Calculated properties

amorphous In-Ga-Zn oxide (In:Ga:Zn = 1:4:1), O atom (bonded to 3 Ga; 3.45 Å from the defect) at interstitial H (charge +1; as a hydroxyl; nearest metals Ga at 2.3 Å, Zn at 2.4 Å, Zn at 2.4 Å, Ga at 2.7 Å and Ga at 3.0 Å) / r2SCAN (remark: such values missed their lab check; a learned potential made the glass) / nuclear quadrupole coupling constant C_Q of ¹⁷O 5.57 MHz / EFG asymmetry parameter η 0.22